DFT results

With rev-vdW-DF2, we obtain for Cr_Mo (next to 6 Te) in Mo2SeTe3 in P3m1, No. 156 (-2.25% biaxial strain in the (0001) plane, 1/8 doping) (remark: doubtful) a lattice parameter a of 3.362 Å, a c-axis lattice parameter of 13.98 Å, a doped-site bond distance d_avg, averaged over the 6 nearest neighbours of 2.636 Å and a relative change in volume per atom of -0.412 %.
With GGA-PBE, we obtain for TaNb3N4 in P-6m2, No. 187 a lattice parameter a of 2.958 Å and a c-axis lattice parameter of 11.55 Å.
Calculations on PbI2 (lead iodide) in Cmce, No. 64 with rev-vdW-DF2 yield a lattice parameter a of 4.611 Å, a unit cell dimension b of 7.801 Å, a c-axis lattice parameter of 14.43 Å, a density ρ of 5.899 g/cc, an average distance from each atom to its closest neighbor of 3.244 Å and an avg. interlayer spacing of 7.215 Å. In the lab, PbI2 (hexagonal, P-3m1) shows a density of 6160 kg/m³ (298 K).
With r²SCAN, we obtain for Bi_Si (site 2 of 2) in La2Si2O7 (lanthanum disilicate) in P2_1/m, No. 11 (with 12.5% bismuth) a lattice parameter a of 5.159 Å, a unit cell dimension b of 8.784 Å, a c-axis lattice parameter of 7.599 Å, a doped-site bond distance d_avg, averaged over the 4 nearest neighbours of 2.083 Å and a relative change in volume per atom of 1.738 %.